Q: What does GGA-PBEsol give for the (100) facet of Ti6MoCu intermetallic [I4/mmm] (10.7 Å film)?
A: The electron work function is 4.2 eV.

Task: estimate the DFT-LDA result for the (100) facet of Zn3Hg2S4Se [I-4m2] (7.9 Å film).
Answer: CBM depth below vacuum 4.5 eV

Task: estimate the r2SCAN+D3(BJ)-ATM result for Nb2Ir2In intermetallic [P4/mbm].
Answer: electronic density of states near the Fermi level (within about 0.2 eV) 0.492 states/eV per atom

Task: estimate the HSE06 hybrid DFT result for ceria (CeO2) [Fm-3m].
Answer: theoretical largest energy gap near the Fermi level 3.624 eV and theoretical E_gap (HOMO-LUMO) 3.624 eV
In the lab, it shows a band gap of 3.2 eV (bulk).

Q: What does EAM (force field) give for PdPt4Ag3 [Amm2]?
A: The bulk modulus B_0 is 182 GPa.

Task: estimate the v2-sregTM result for the (110) facet of Sc2Zr2Ag intermetallic [I4/mmm] (9.0 Å film).
Answer: electron work function 3.5 eV

Task: estimate the rev-vdW-DF2 result for the (001) surface of LaIr4B4 [P42/n] (7.9 Å film).
Answer: electronic density of states near the Fermi level (within about 0.2 eV) 0.416 states/eV per atom

Q: What does MACE-MPA-0 (machine-learned potential) give for ytterbium silver mercury germanide (Yb3Ag2HgGe3) [Amm2]?
A: The volume per atom is 22 A^3/atom.

Task: estimate the GGA-PBEsol result for Sn2SiGe3 [I-4m2].
Answer: Debye temperature from elastic constants 295.5 K

Task: estimate the EAM (force field) result for Ti5WCo4 intermetallic [P4/mmm].
Answer: isotropic shear modulus μ (Hill approximation) 47.08 GPa, Hill Young's modulus E_H 127.2 GPa, single-crystal elastic constant C11 166.8 GPa, single-crystal elastic constant C12 130.5 GPa, single-crystal elastic constant C13 131.7 GPa and single-crystal elastic constant C33 163.4 GPa

Q: What does MACE-MPA-0 (machine-learned potential) give for Rb6AsBi [P-6m2]?
A: The bulk modulus B_0 is 10 GPa.

Q: What does GGA-PBEsol give for TiMo2Al intermetallic [F-43m] (remark: without LO-TO splitting)?
A: The highest Γ-point phonon frequency is 340 cm^-1.

Q: What does PET-OMAD-S (machine-learned potential) give for Mg substituting for In (site 2 of 2) in In3Ga2AlAs6 [P2] (1 in 6)?
A: The substitutional energy is -0.1 eV.

Task: estimate the GGA-PBEsol result for neutral Li_Zr in rubidium lithium zirconium telluride (Rb2Li2ZrTe4) [C2] (36-atom cell) (remark: doubtful: the moment doesn't fit the electron count, so bands are partly filled on this k-mesh).
Answer: theoretical largest energy gap near the Fermi level 1.072 eV and theoretical E_gap (HOMO-LUMO) 0.000 eV

Task: estimate the WC result for a neutral B interstitial in Rh2Ga5 [P-1] (28-atom cell, Ga-rich) (remark: doubtful: it includes the strain energy of another functional's geometry).
Answer: formation energy E_f 2.0 eV

Q: What does r2SCAN meta-GGA give for Fe5Ir intermetallic [P4/mmm]?
A: The electronic density of states near the Fermi level (within about 0.2 eV) is 0.491 states/eV per atom, the electron spin polarization in an energy window around E_F is -37.69 % and the maximum local spin moment is 3.092 Bohr magnetons.

Q: What does GGA-PBEsol give for Bi2La8AsP3Te2 [C2/m]?
A: The theoretical energy gap is 0.0 eV.

Q: What does HISS give for the (001) surface of TaPt8 [I4/mmm] (3.9 Å film)?
A: The electron work function is 5.5 eV.

Task: estimate the GGA-PBEsol result for Ag_Cu in gold copper aluminum telluride (Au2CuAlTe4) [I-42m] (1 in 4).
Answer: substitutional energy 0.2 eV

Task: estimate the PBEsol+D3 result for the (100) surface of InAlSb2 [P-4m2] (20.2 Å film).
Answer: CBM depth below vacuum 3.8 eV

Task: estimate the r2SCAN meta-GGA result for a neutral Zn vacancy in TiNbZn4 [F-43m] (24-atom cell).
Answer: electronic density of states near the Fermi level (within about 0.4 eV) 0.957 states/eV per atom

Task: estimate the GAM result for the (100) facet of RhCu2In intermetallic [I-4m2] (3.9 Å film) (remark: doubtful: it includes the strain energy of another functional's geometry).
Answer: surface energy per unit area 1.4 J m⁻²

Task: estimate the SevenNet-0 (machine-learned potential) result for a neutral C interstitial in Sc3HfAl8 [P3m1] (36-atom cell, from the pure elements).
Answer: formation energy E_f 1.1 eV

Task: estimate the r2SCAN+SOC result for the (010) facet of HfH2Se2 [C2/m] (11.4 Å film) (remark: doubtful: it includes the strain energy of another functional's geometry).
Answer: surface energy per unit area 0.5 J m⁻²

Q: What does DFT-LDA give for the (001) facet of zirconium chromium boride (ZrCrB) [P4/nmm] (6.7 Å film)?
A: The electron work function is 3.9 eV.

Q: What does r2SCAN meta-GGA give for the (100) facet of MgK2GeS4 [I-42m] (7.6 Å film)?
A: The CBM depth below vacuum is 2.9 eV.

Q: What does HISS give for the (001) facet of strontium orthosilicate [Fddd] (12.9 Å film) (remark: doubtful: it includes the strain energy of another functional's geometry)?
A: The surface energy per unit area is 0.8 J m⁻².

Task: estimate the GGA-PBEsol result for Ga substituting for Sb in SrAgCu2Sb2 [P-3m1] (1 in 8).
Answer: electronic density of states near the Fermi level (within about 0.4 eV) 0.374 states/eV per atom

Q: What does MS-PBEl give for magnesium cadmium silicide (Mg7CdSi4) [P-43m]?
A: The formation energy per atom is -0.1 eV/atom.

Q: What does r2SCAN meta-GGA give for neutral V_S (next to 4 Cd) in magnesium cadmium sulfide (MgCd2S3) [P3m1] (24-atom cell, from the pure elements)?
A: The formation energy E_f is 3.1 eV.

Q: What does GGA-PBEsol give for the (10-11) facet of Pt2CuIn4 intermetallic [R-3m] (11.0 Å film)?
A: The surface energy per unit area is 0.9 J m⁻².

Q: What does SevenNet-l3i5 (machine-learned potential) give for Ba4LaO5 [I4]?
A: The volume per atom is 22 A^3/atom.